{"formula": "ordered Mg0.5Cd0.5Te", "sg": "No. 8", "case": "(30-1) surface plane, MgCdTe2-terminated, with MgCdTe2 beneath, from the bulk band edges", "xc": "HSE", "electron affinity [eV]": 3.68}
{"formula": "rock-salt magnesium monosulfide", "sg": "No. 225", "case": "oxygen incorporated on the sulfur sublattice (OS), in the growth regime where the defect forms most readily", "xc": "r²SCAN with HSE06 band edges", "formation energy with Fermi level in mid gap [eV]": 1.46}
{"formula": "anatase titanium(IV) oxide", "sg": "No. 141", "case": "hydrogen–vacancy complex (H_i–V_Ti)", "xc": "r²SCAN", "remark": "the host may rearrange around v_Ti–H_i(0)", "metastable transition level above valence band (0/-1) [eV]": 1.13}
{"formula": "BiNbO4", "sg": "P-1", "case": "Pb on Bi's site, site 2i at 0.27 0.12 0.63, in the growth that favours it most", "xc": "r²SCAN with HSE06 band edges", "formation energy with Fermi level in mid gap [eV]": 0.20}
{"formula": "Mg3CdSe4", "sg": "P-43m", "case": "(110) surface, ending in MgCdSe2 over Mg2Se2, from the bulk band edges", "xc": "HSE", "ionization potential [eV]": 6.84}
{"formula": "Mo2V5", "sg": "No. 12", "case": "(001) surface plane, terminated by a half-occupied layer of V, with V, Mo, V, V and Mo beneath", "xc": "r²SCAN", "surface energy [J/m²]": 3.20}
{"formula": "Nb3In0.75Bi0.25", "sg": "No. 223", "case": "disordered solid solution", "xc": "r²SCAN", "mean nearest neighbour distances (Nb–In) [Å]": 2.97, "mean nearest neighbour distances (Nb–Bi) [Å]": 3.01}
{"formula": "SnMnSb2O8", "sg": "No. 65", "case": "(110) surface plane, terminated by 2 O, with 2 Sb beneath and, on the other side, terminated by 2 O, with MnSn beneath", "xc": "r²SCAN", "mean surface energy [J/m²]": 1.31, "mean tensile surface stress averaged over directions [N/m]": 1.4}
{"formula": "Al4Pt4Ba3", "sg": "No. 63", "case": "(001) surface plane, terminated by a half-occupied layer of Ba, with Pt beneath", "xc": "r²SCAN", "work function [eV]": 2.16}
{"formula": "Ba2CaMgAl2F14", "sg": "C2/c", "case": "(001) surface, ending in F over F and BaAlF, from the bulk band edges", "xc": "r²SCAN", "electron affinity [eV]": 0.64}
{"formula": "MgZn2-type Os2Er", "case": "(10-11) surface plane, terminated by a half-occupied layer of Os, with ErOs beneath", "xc": "r²SCAN", "outer atoms move out from slab middle (Os) [Å]": -0.33}
{"formula": "diantimony trisulfide", "sg": "No. 12", "case": "(001) surface plane, S-terminated, with S and Sb beneath, from the bulk band edges", "xc": "r²SCAN+rVV10", "ionization potential [eV]": 6.12}
{"formula": "zinc-blende ZnSe", "sg": "F-43m", "case": "Al on Zn's site next to a vacancy of Se", "xc": "r²SCAN", "remark": "the host may rearrange around Al_Zn–v_Se(-1)", "transition level above valence band (+1/-1) [eV]": 1.54}
{"formula": "SnMgNa2", "sg": "No. 194", "case": "(10-11) surface plane, Na-terminated, with NaMg beneath, from the bulk band edges", "xc": "HSE", "ionization potential [eV]": 2.86}
{"formula": "Na5H29I2O24", "sg": "No. 2", "case": "(101) surface plane, terminated by 3 H, with H beneath, from the bulk band edges", "xc": "r²SCAN+rVV10", "ionization potential [eV]": 6.26}
{"formula": "CoMg5O6", "sg": "No. 12", "case": "(111) surface plane, Mg2O2-terminated, with MgCoO2 beneath", "xc": "r²SCAN+U", "outer atoms move out from slab middle (O) [Å]": 0.02, "outer atoms move out from slab middle (Mg) [Å]": -0.08}
{"formula": "Ca4Hf4O11", "sg": "Pm", "case": "(010) surface, ending in half a plane of Ca2O over 2 O", "xc": "r²SCAN", "filled surface states above valence top [eV]": 0.22, "empty surface states below conduction bottom [eV]": 0.44, "tensile surface stress averaged over directions [N/m]": 1.1}
{"formula": "Sc7Te", "sg": "Cmcm", "case": "neutral Te vacancy, Te-rich", "xc": "r²SCAN", "unrelaxed formation energy [eV]": 4.02, "change of net moment [μB]": 3.9}
{"formula": "diamond-cubic Ge", "sg": "Fd-3m", "case": "I on Ge's site, in the growth that favours it most", "xc": "r²SCAN with HSE06 band edges", "remark": "further charges may be stable", "formation energy with Fermi level at valence band top (charge +3) [eV]": 4.24, "formation energy with Fermi level at valence band top (charge +2) [eV]": 4.02, "formation energy with Fermi level at valence band top (charge +1) [eV]": 4.33, "formation energy with Fermi level at valence band top (charge 0) [eV]": 4.71, "formation energy with Fermi level at valence band top (charge -1) [eV]": 5.49, "formation energy with Fermi level at valence band top (charge -2) [eV]": 6.12}
{"formula": "RhPt4", "sg": "I4/m", "case": "(110) surface, ending in half a plane of Rh over Pt", "xc": "r²SCAN", "surface energy [J/m²]": 2.23}
{"formula": "zircon-type hafnium(IV) silicate", "case": "vacancy–fluorine complex (VHf–FO)", "xc": "HSE", "binding energy (positive if they attract) (F_O(+1) + v_Hf(-2) → F_O–v_Hf(-1)) [eV]": 2.07}
{"formula": "Ba2CaIrO6", "sg": "Fm-3m", "case": "(100) surface, ending in O over 2 Ba, from the bulk band edges", "xc": "HSE", "electron affinity [eV]": 3.19}
{"formula": "Si3C", "sg": "No. 115", "case": "neutral silicon vacancy (VSi), under Si-rich growth conditions, 1a site at x = 0, y = 0, z = 0", "xc": "r²SCAN", "formation energy [eV]": -0.44}
{"formula": "FeMoWB2", "sg": "No. 44", "case": "(001) surface plane, W-terminated, with Mo beneath", "xc": "r²SCAN", "work function [eV]": 4.86}
{"formula": "Ru0.067B0.933As", "sg": "No. 216", "case": "disordered solid solution", "xc": "r²SCAN", "formation energy [eV per atom]": -0.03}
{"formula": "Ta0.75Nb0.25B2", "sg": "No. 191", "case": "disordered solid solution", "xc": "r²SCAN", "mixing energy [meV/atom]": -2.6, "interaction parameter [eV per shared site]": -0.041, "density [g/cm³]": 10.93, "volume above Vegard's law [%]": 0.0}
{"formula": "Sr3B2S6", "sg": "No. 15", "case": "antisite sulfur on the boron sublattice (SB), in the growth regime where the defect forms most readily", "xc": "r²SCAN with HSE06 band edges", "formation energy with Fermi level at valence band top (charge +1) [eV]": 0.04, "formation energy with Fermi level at valence band top (charge 0) [eV]": 1.14, "formation energy with Fermi level at valence band top (charge -1) [eV]": 2.50, "formation energy with Fermi level at valence band top (charge -2) [eV]": 5.35, "formation energy with Fermi level at valence band top (charge -3) [eV]": 7.89}
{"formula": "In7Te10", "sg": "No. 155", "case": "(10-11) surface plane, terminated by InTe1.5 (out of In2Te2), with Te beneath, from the bulk band edges", "xc": "r²SCAN+rVV10", "ionization potential [eV]": 5.47}
{"formula": "kotoite (trimagnesium diborate)", "case": "native oxygen interstitial (O_i)", "xc": "r²SCAN with HSE06 band edges", "transition level above valence band (+1/0) [eV]": 1.15, "transition level below conduction band (+1/0) [eV]": 6.12, "transition level above valence band (0/-2) [eV]": 3.49, "transition level below conduction band (0/-2) [eV]": 3.78}
{"formula": "Yb2(C2O4)(HPO3)2·4H2O", "sg": "No. 2", "case": "(01-1) surface plane, H-terminated, with OH beneath, from the bulk band edges", "xc": "HSE", "ionization potential [eV]": 8.70}
{"formula": "BeHgS2", "sg": "No. 122", "case": "antisite sulfur on the mercury sublattice (SHg)", "xc": "DD-RSH-CAM", "transition level above valence band (+2/+1) [eV]": 0.15, "transition level below conduction band (+2/+1) [eV]": 2.70, "transition level above valence band (+1/0) [eV]": 0.73, "transition level below conduction band (+1/0) [eV]": 2.12, "transition level above valence band (0/-1) [eV]": 2.05, "transition level below conduction band (0/-1) [eV]": 0.80}
{"formula": "Ba2OSe", "sg": "No. 31", "case": "nitrogen incorporated on the oxygen sublattice (NO)", "xc": "r²SCAN+rVV10 with HSE06 band edges", "remark": "further charges may be stable", "unpaired electrons (charge +2)": 1, "unpaired electrons (charge 0)": 1, "unpaired electrons (charge -1)": 0.00}